When Mn4FePtNi4 (P4mm, no. 99) (+1.6% biaxial strain in the (001) plane, other dimensions held) is calculated with optB88-vdW, the net magnetic moment is 1.97 μB/atom.
We ran rVV10 on Zr2VS2Se4 (P3m1) and found that its net magnetic moment is 0.12 μB/atom.
We ran mTASK on inverse spinel NiGa2O4 (Imma, no. 74) and found that its net magnetic moment is 0.29 μB/atom.
We ran HSE06 hybrid DFT on Fe3Pt12Al (P4/mmm, no. 123) (+2.25% biaxial strain in the (001) plane, other dimensions held) and found that its net magnetic moment is 0.43 μB/atom.
We ran optB88-vdW on LaMnP2 (R-3m, no. 166) and found that its net magnetic moment is 0.64 μB/atom.
When TiBrI2 (Ama2, no. 40) (+2% uniaxial strain along [010]) is calculated with r2SCAN+D3(BJ), the net magnetic moment is 0.25 μB/atom.
When MnAg5 (Cmmm, no. 65) is calculated with DFT-LDA, the net magnetic moment is 0.70 μB/atom.
We ran EV93 on Ba2LaRuO6 (P-1, no. 2) and found that its net magnetic moment is 0.30 μB/atom.
When Co2Ag3Cu3 (Amm2, no. 38) (+3% shear strain between [010] and [001]) is calculated with GGA-PBEsol, the net magnetic moment is 0.39 μB/atom.
When Fe2Si (P-3m1, no. 164) (+0.5% biaxial strain in the (0001) plane) is calculated with HSE06 hybrid DFT, the net magnetic moment is 1.47 μB/atom.
We ran GGA-PBEsol on Np3Se4 (I-43d) (+1.2% uniaxial strain along [001]) and found that its net magnetic moment is 1.86 μB/atom.
We ran SCAN0 on NiAg2Mn2O6 (R3, no. 146) (at 6 GPa) and found that its net magnetic moment is 0.18 μB/atom.